Compound & System & Theory & Remark & Result \\
\hline
OH-terminated amorphous InGaZnO₄ (6.9 OH nm⁻²) & band of the C-N stretch of NH bonded to C and Si (mixed with the rock of CH3 bonded to C; Si-N stretch of NH bonded to C and Si; one mode per cell) at the reacting site before the step O-H* + O-SiH2(NHtBu)* → (O)2SiH2* + tBuNH2 (earlier: SiH2(NHtBu)2 binds at O-H and loses NHtBu as tBuNH2), 1.2 nm² cell & GGA-PBEsol & not checked against measurements; one small patch, and a learned potential made the glass; rough, from few k-points & I_IR per cell (in-plane, x + y) 96 km/mol \\
α-cristobalite SiO2(101) with 4.9 single silanols per nm² & band of the O-H stretch of weakly hydrogen-bonded OH bonded to Si (the lower in wavenumber of 2 such; 3 modes per cell) at the reacting site before the step O-SiMe3* + Al2Me6 → O-Al2Me5* + SiMe4 (earlier: SiMe3(NMe2) binds at O-H and loses NMe2 as HNMe2), 1.6 nm² cell & rev-vdW-DF2 & not checked against measurements & per-cell infrared absorption intensity for light polarized normal to the surface 43 km/mol \\
H-covered GaN(0001) & band of the Ga-H stretch of GaH bonded to three N (2 modes per cell) at the reacting site before the step H* + H* → H2(g) (at two neighbouring top atoms (Ga-H and Ga-H); with H on three top atoms in four), 1.0 nm² cell & rev-vdW-DF2 & not checked against measurements & per-cell infrared absorption intensity for light polarized normal to the surface 50 km/mol \\
hydroxylated α-Al₂O₃(0001) with a bridging OH density of 15.3 nm⁻² & band of the symmetric C-H stretch of CH3 bonded to Al (5 modes per cell) at the reacting site after the step O-SiMe3* + Al2Me6 → O-Al2Me5* + SiMe4 (earlier: SiMe3(NMe2) binds at O-H and loses NMe2 as HNMe2), 1.4 nm² cell & rev-vdW-DF2 & not checked against measurements; the product may have lower forms & per-cell infrared absorption intensity for light polarized normal to the surface 17 km/mol \\
O/Ir(111) at θ = 1/4 ML, fcc hollow sites, (2×2) & band of the C-H stretch of CH bonded to two C and Pt (3 modes per cell) at the reacting site after the step Pt(MeCp)Me3 → C9H15Pt* + H* (Pt(MeCp)Me3 dissociates at a C-H bond of the ring's methyl), 1.0 nm² cell & GGA-PBEsol & not checked against measurements; the product may have lower forms & per-cell infrared absorption intensity for light polarized normal to the surface 0.3 km/mol \\
(2×1)-reconstructed Si(100) surface with each dimer atom capped by a single H & band of the symmetric N-C stretch of CH3 bonded to N (2 modes per cell) at the reacting site after the step Si-H* + HfCp(NMe2)3 → Si-Hf(C5H5)(NMe2)2* + HNMe2, 1.2 nm² cell & GGA-PBEsol & not checked against measurements; the product may have lower forms & per-cell infrared absorption intensity for light polarized normal to the surface 4.3 km/mol \\
(0001) surface of β-Si₃N₄ bearing 6.0 NH₂ and 6.0 NH per square nanometer & band of the rock of NH2 bonded to Si (the lower in wavenumber of 2 such; one mode per cell) at the reacting site after the step Ru(chd)(CO)3 → Ru(chd)(CO)2* + CO (chd = 1,3-cyclohexadiene), 1.5 nm² cell & GGA-PBEsol & not checked against measurements; the product may have lower forms & per-cell infrared absorption intensity for light polarized normal to the surface 7.3 km/mol \\
adsorbate-free Ge(100) with tilted dimers in a p(2×2) arrangement & band of the Ge-N stretch of N bonded to two C and Ge (one mode per cell) at the reacting site after the step Hf(NMe2)4 → Hf(NMe2)3* + NMe2*, 1.3 nm² cell & GGA-PBEsol & not checked against measurements; another conformer than in r2SCAN+rVV10; the product may have lower forms; rough, from few k-points & I_IR per cell (in-plane, x + y) 7.6 km/mol \\
bare ruthenium (0001) substrate & band of the antisymmetric C-H stretch of CH3 bonded to Al (2 modes per cell) at the reacting site before the step AlMe2* → AlMe* + Me* (earlier: AlMe3 monomer dissociates at its bond to Me), 1.0 nm² cell & GGA-PBEsol & not checked against measurements; one Me had left the Al atom beforehand, which the equation doesn't show; other bonds also changed, which the equation doesn't show & per-cell infrared absorption intensity for light polarized normal to the surface 0.0 km/mol \\
hydroxylated m-HfO₂(1̄11) with 2.3 terminal and 2.3 bridging OH groups per nm² & band of the rock of CH3 bonded to C (mixed with the twist of CH2 bonded to Al and C; wag of CH2 bonded to Al and C; the lower in wavenumber of 2 such; 4 modes per cell) at the reacting site after the step O-H* + AlEt3 → O-AlEt2* + C2H6, 1.3 nm² cell & GGA-PBEsol & not checked against measurements; the product may have lower forms; rough, from few k-points & I_IR per cell (in-plane, x + y) 130 km/mol \\
AlN(101̄0) passivated with one NH₂ group on every outermost Al and one H atom on every outermost N & band of the N-C stretch of CH2 bonded to C and N (mixed with the N-C stretch of CH3 bonded to N; 2 modes per cell) at the reacting site after the step N-H* + Hf(NEtMe)4 → N-Hf(NEtMe)3* + HNEtMe, 0.9 nm² cell & GGA-PBEsol & not checked against measurements; the product may have lower forms & per-cell infrared absorption intensity for light polarized normal to the surface 14 km/mol \\
bare Mo(110) & band of the in-plane vibration of H bonded to three Mo (mixed with the up-and-down vibration of H bonded to three Mo; the higher in wavenumber of 2 such; one mode per cell) at the reacting site before the step C5H5* + H* → CpH (earlier: CpH dissociates at a bond to H), 1.1 nm² cell & r2SCAN+rVV10 & not checked against measurements & per-cell infrared absorption intensity for light polarized normal to the surface 0.2 km/mol \\